We ran r²SCAN on Nb₄FeGe (space group No. 124) and found that its magnetic moment per atom is 0.0 Bohr magnetons per atom.

We ran r²SCAN on Au₂AsP₂ (space group No. 12) and found that its interband imaginary permittivity ε″ at 3 eV is 16 and its interband imaginary permittivity ε″ at 5 eV is 12.